* Bi at the Σ13 (431)[-111] symmetric tilt grain boundary in bcc Mo, one solute atom per 1.01 nm²: r2SCAN (remark: this method missed its lab check) solute binding energy at the most stable site relative to a substitutional site in bulk Mo, negative if bound -1.34 eV